First-principles data

Calculations on KGaTe2 (I-42d) with PET-OMat-S+D3(BJ) (machine-learned potential) yield a mean atomic volume of 34.9 A^3/atom.
With GGA-PBEsol, we obtain for ordered MgSe0.75Te0.25 (Cm) a mean atomic volume of 27.8 A^3/atom.